First-principles data

1. LaCoGeN (P4/nmm): PET-OMat-S (machine-learned potential) formation energy -0.85 eV/atom
2. Zr$_2$CuAs$_2$ (P6$_3$/mmc, No. 194): DFT (LDA) formation energy -0.89 eV/atom